{"compound": "cyclo[C(CHC)CHCHCHCHCH](ads) + O(ads) → cyclo[C(CHC)CHCCHCHCH](ads) + OH(ads) on Ru(10-11)", "method": "harmonic transition-state theory on optB88-vdW//rev-vdW-DF2", "remark": "the same calculation in rev-vdW-DF2 missed its lab check on barriers; close to its periodic image, so may depend on the cell's size", "log10 of the forward rate constant in s⁻¹ (200 °C, per site at unit coverages)": -5.7, "log10 of the forward rate constant in s⁻¹ (300 °C, per site at unit coverages)": -2.4, "log10 of the forward rate constant in s⁻¹ (400 °C, per site at unit coverages)": -0.1, "log10 of the backward rate constant in s⁻¹ (300 °C, per site at unit coverages)": 4.7}
{"compound": "reaction cyclo[C(CH2CH3)CHCH(O)CHCHCH]* → PhEt* + O* on Mo(111)", "system": "PhEt: ethylbenzene", "method": "harmonic transition-state theory on RPBE//rev-vdW-DF2", "log10 of the forward rate constant in s⁻¹ (200 °C)": 10.2, "log10 of the forward rate constant in s⁻¹ (300 °C)": 10.7, "log10 of the forward rate constant in s⁻¹ (400 °C)": 11.1, "log10 of the backward rate constant in s⁻¹ (300 °C, per site at unit coverages)": 1.7}